DFT results

Ge$_\text{Ga}$ in Ag$_{6}$ZnGa (space group P4/mmm, No. 123) (site fraction 1/4) was studied in HSE06, where its density of states within about 0.4 eV of the Fermi level equals 0.263 states/eV per atom.